* amorphous SiO2 with 4.1 OH per nm², reaction O-H* + Ru(PhEt)(Et-chd) → O-Ru(PhEt)(Et-chd·H)* (Ru(PhEt)(Et-chd) = (1-ethyl-1,4-cyclohexadiene)(ethylbenzene)ruthenium), 1.45 nm² cell, gas at 10 Pa: transition-state theory on HSE06-D3(BJ)//r2SCAN+rVV10 (remark: r2SCAN+rVV10 missed its lab check on sticking probabilities; a higher saddle may lie on the way; a lower path may exist; an approximate top, which may be no true saddle; one patch of a glass that a learned potential made; the adsorbed and transition states count from slightly different forms of the surface; the slab has a lower form) Arrhenius activation energy of the reaction from the adsorbed state (250 °C) 0.55 eV, log10 of the rate constant of the reaction from the adsorbed state in s⁻¹ (250 °C) 7.4, log10 of the forward rate per site in s⁻¹, ignoring the reverse reaction (250 °C) 3.9
* tungsten (W) [Im-3m], H interstitial defect (H_i), most favorable position, H 4-fold coordinated by W: r2SCAN (remark: rough, from a coarse k-mesh) relaxation volume 2.7 Å³
* amorphous In-Ga-Zn oxide (In:Ga:Zn = 2:2:1), In atom (bonded to 5 O; 2.42 Å from the defect) at interstitial H (charge +1; as a hydroxyl; nearest metals Zn at 2.4 Å, In at 2.4 Å, Zn at 2.6 Å, Ga at 2.7 Å and Zn at 2.9 Å): r2SCAN (remark: not checked against measurements; a learned potential made the glass; without the cell's charged background, about 0.2 eV higher per unit of positive charge; with the core hole its sign may differ) initial-state In 1s binding-energy shift (relative to its element's mean in the defect-free film) 0.58 eV, initial-state In 1s binding-energy shift (relative to the same atom without the defect) 0.18 eV
* 4H-silicon carbide [P63mc], Ir interstitial defect (Ir_i), μ_tot(q = +1) = 0 μB, μ_tot(q = 0) = 1 μB: HSE06 + one-dimensional multiphonon theory (remark: other routes probably dominate; depends on where the coupling is taken; such values missed their lab check badly, and real capture can be far faster) direct multiphonon capture cross-section at 300 K (electron capture at charge +1) 1.3e-18 cm², direct multiphonon capture cross-section at 150 K (electron capture at charge +1) 1.6e-18 cm², direct multiphonon capture cross-section at 450 K (electron capture at charge +1) 1.6e-18 cm², direct multiphonon capture coefficient at 300 K (electron capture at charge +1) 2.6e-11 cm³/s, activation energy of the capture cross-section near 300 K (electron capture at charge +1) 0.00 eV
* baddeleyite-type hafnium oxide, vacancy-N pair (V_O–N_O), charge +3, at a 3-fold site of O, C1 symmetry, atom: the defect's N, with 1 O and 3 Hf as neighbours: r2SCAN single-atom (Einstein) wavenumber (stiffest axis, with all other atoms held) 660 cm-1, single-atom (Einstein) wavenumber (middle axis, with all other atoms held) 590 cm-1, single-atom (Einstein) wavenumber (softest axis, with all other atoms held) 374 cm-1
* amorphous In2O3, In atom (bonded to 6 O; 3.89 Å from the defect) at an O vacancy (charge 0; the missing O was bonded to 3 In; nearest metals In at 1.7 Å, In at 2.0 Å, In at 2.6 Å, In at 3.8 Å and In at 3.8 Å): HSE06 on r2SCAN geometries (remark: such values missed their lab check, which had only other elements; a learned potential made the glass; it may ionize in a larger cell) quadrupole coupling C_Q of ¹¹⁵In -162 MHz
* interstitial N solute at the asymmetric 52.2° Σ75 (3 -4 0)/(2 -11 10) boundary in fcc Cu, number 12 of 90 candidate sites, most stable first, ranked by a machine-learned force field, solute areal density 1.04 nm⁻²: LAK + Landauer transport (remark: the same calculation in r2SCAN missed its lab check on pure metals' clean boundaries) specific resistance added to the clean boundary's 0.149 fΩ m², specific resistance 0.350 fΩ m², mean electron reflection probability 29.0 %, Landauer conductance per area 0.8279 ×10¹⁵ S/m²
* Si(100)-(2×1), with one Cl on each dimer atom, adsorbed atomic S, coverage 0.85 per nm²: r2SCAN on r2SCAN+rVV10 geometries (remark: a bond of the surface opens) shift of the vacuum level by the adsorbate (relative to the adsorbate-free surface) -0.01 eV